DFT results

crystal, space group, method, bulk modulus [GPa]
Al3BC, P63cm, r2SCAN meta-GGA, 152